Calculated properties

amorphous SiO2 with 4.1 OH per nm², band of the bend of OH bonded to Si (mixed with the motion of the slab's own bonds; one mode per cell) at the reacting site after the step O-H* + (O)2HfCl2* → (O)3HfCl* + HCl (earlier: HfCl4 binds at O-H and loses Cl as HCl, then the grafted group loses Cl as HCl to another O-H), 1.5 nm² cell by r²SCAN+rVV10 (remark: such values missed their lab check in r2SCAN+rVV10; one small patch, and a learned potential made the glass; the product may have lower forms; less sure, as it couples to atoms that were held) => harm. freq. 851 cm-1